## gas-phase addition reaction Ir[MeC(NMe)2](CO)2 + CH4 → IrH[MeC(NMe)2](CH3)(CO)2, Me-amd: N,N'-dimethylacetamidinate
ωB97X-D3(BJ) results
Ir partial charge in the first reactant (Hirshfeld scheme): 0.06 e
second reactant's reacting C–H bond length: 1.10 Å
Mayer bond index for the C-H bond that reacts in the second reactant: 1.00
Hirshfeld (stockholder) charge of carbon in the second reactant: -0.17 e